At the ωB97X-D3(BJ) level, gaseous SiCl3(OSiH3)⁺ (doublet, cation of: trichloro(siloxy)silane) shows a largest Cl-Si-O angle (at the central atom) of 114 degrees. At the r²SCAN+rVV10 level, a (0001)-cut slab of B4 (wurtzite, P63mc) AlN with 7 cationic layers and vacuum on both sides (2×2 cell, with 3 × (OH⁻ added on the positive face and H⁺ added on the negative face) per 33 Å² cell) (remark: not checked against measurements) shows an effective coordination number (ECoN) of cation layer 7 from the positive polar face of 3.9. According to PBEsol (partly with r²SCAN force constants) + T-matrix and Boltzmann transport, Ge on As's site in zinc-blende AlAs [F-43m] (charge -1, no free-carrier scattering, 1e20 defects/cm³) (remark: the same calculation in r2SCAN missed its lab check on dopants that give free carriers; the defect's scattering is probably a little low; the change in the bonds probably reaches beyond the atoms calculated) has a decrease in the lattice contribution to the thermal conductivity at 300 K of 15 % and an excess thermal resistivity at 300 K of 2.4 m K/kW. According to r²SCAN+rVV10//rev-vdW-DF2, the reaction Ru(C6H6)(chd)* → Ru(cyclo[CH2CHCHCHCHCH])(C6H6)* + H* on Ru/Si-terminated CsCl-type RuSi(110) (chd: 1,3-cyclohexadiene) (remark: the same calculation in rev-vdW-DF2 missed its lab check) has an activation energy from the adsorbed reactant of 0.62 eV and an E<sub>a</sub>,app (from the gas-phase reactant) of -0.37 eV. According to r²SCAN+rVV10 with HSE06 band edges, Co<sub>Mo</sub> in molybdenite (moly disulfide) [#194] (with the pure elements as reservoirs) (remark: not checked against measurements) has a formation energy with the Fermi level at midgap of 4.12 eV and a lowest-formation-energy charge state at midgap of -1 e. At the HSE06 on r²SCAN geometries level, a Zn atom (neighbours O at 1.90, 1.93, 2.05 and 2.24 Å; nearest metal Ga at 3.17 Å; 2.8 Å from the defect) at interstitial H (charge 0; as H on metal; nearest metals Zn at 1.9 Å, Zn at 1.9 Å, Zn at 2.8 Å, Ga at 2.9 Å and Ga at 3.4 Å) in amorphous gallium-zinc oxide (1:2 Ga:Zn) (remark: a learned potential made the glass; the structure isn't a minimum in HSE06; this form is never the stable one in HSE06) shows a s-orbital spin population in the atom's PAW sphere of -0.001 electrons, a l = 1 projected spin population in the atom's PAW augmentation sphere of -0.001 electrons and a n<sub>d</sub>↑ − n<sub>d</sub>↓ in the atom's PAW sphere of 0.000 electrons. At the r²SCAN level, S substituting for Mo at the coincidence interface of tetragonal MoSi2(110) with β-Si3N4(0001) (one solute atom per 0.53 nm², matched at 3:1 surface cells, rotated by 29.9°, Si3N4 strained by 3.1% and 2.8%) (remark: not checked against measurements; an idealized interface, with no sites tried inside the Si3N4; the fracture surfaces are metastable) shows a bulk-to-free-surface segregation energy of a substitutional solute, bulk MoSi<sub>2</sub> to MoSi<sub>2</sub> fracture surface (negative ⇒ segregation favoured) of -6.54 eV. At the r²SCAN+rVV10 level, the reaction Ta(NMe2)5 → Ta(NMe2)4* + NMe2* (Ta(NMe2)5 = pentakis(dimethylamido)tantalum) at a full inhibitor layer of butanethiol (bound by BuSH → C4H9S* + ½ H2; 6.1 per nm²) on clean Cu(111) surface (1.48 nm² cell) (remark: not checked against measurements; a higher saddle may lie on the way; a surface atom is drawn up, over an unknown barrier; from a constrained structure, not a true saddle) shows a saddle-point energy relative to the isolated reactants of 2.98 eV, an activation barrier relative to the adsorbed state of 3.48 eV and a transition-state destabilization by the inhibitor (positive if raised), inhibited minus uninhibited surface at their respective best sites of 3.08 eV.